First-principles data

ZrSe$_{2}$I$_{2}$, Hf substituting for Zr in a sheet, doped with 25% hafnium by DFT-PBEsol => VBM depth below vacuum 5.76 eV